DFT (PBEsol) predicts that a 2D sheet of In$_5$GaTe$_5$Se has an E$_{mix}$ (reference: In$_5$GaSe$_6$ and In$_5$GaTe$_6$ sheets of the same type) of 12.48 meV/atom.
DFT (PBE) gives Fe$_5$Ni (R$\bar{3}$m) a lowest optical phonon frequency at Γ (imaginary shown as negative) of 72.08 cm^-1.